DD-PBE0 on HSE06 geometries run on diamond-cubic Ge (space group No. 227), H_i center, at the measured lattice, charge 0, spin 1/2, about D3d symmetry, nucleus: Ge with 4 Ge at 2.44 to 2.45 Å, 7.66 Å from the atom with the most spin, mean of 6 alike (remark: this charge is never the stable one; probably depends on the cell's size; the isotropic part lacks core polarization) finished: a_iso(⁷³Ge) = -9.54 MHz, uniaxial part (A∥ − A_iso)/2 of the Ge-73 hyperfine tensor = -0.04 MHz